Calculations on Pd2PtCu3 intermetallic (Cmmm) with r2SCAN yield a mean Bader charge (Pd) of -0.23 e, a mean Bader charge (Pt) of -0.47 e and a mean Bader charge (Cu) of 0.31 e. Calculations on Na3As (sodium arsenide) (P63/mmc) with r2SCAN yield a mean Bader charge (Na) of 0.77 e and a mean Bader charge (As) of -2.32 e. Calculations on LaAgAl6 intermetallic (P4/mmm) with r2SCAN yield a mean Bader charge (La) of 1.39 e and a mean Bader charge (Ag) of -2.36 e. Calculations on AuIn intermetallic (P63/mmc) with r2SCAN yield a mean Bader charge (Au) of -0.74 e and a mean Bader charge (In) of 0.74 e. Calculations on Ca3Zn2Al4 intermetallic (C2/m) with r2SCAN yield a mean Bader charge (Ca) of 1.32 e, a mean Bader charge (Zn) of -1.16 e and a mean Bader charge (Al) of -0.41 e. With r2SCAN+rVV10, we obtain for Y5As4Te (Immm) a mean Bader charge (Y) of 1.79 e, a mean Bader charge (As) of -1.88 e and a mean Bader charge (Te) of -1.42 e. Calculations on MnPd2Ag intermetallic (P4/mmm) with r2SCAN yield a mean Bader charge (Mn) of 0.93 e, a mean Bader charge (Pd) of -0.43 e and a mean Bader charge (Ag) of -0.06 e. Calculations on W2C (Pnnm) with r2SCAN yield a mean Bader charge (W) of 0.87 e and a mean Bader charge (C) of -1.75 e.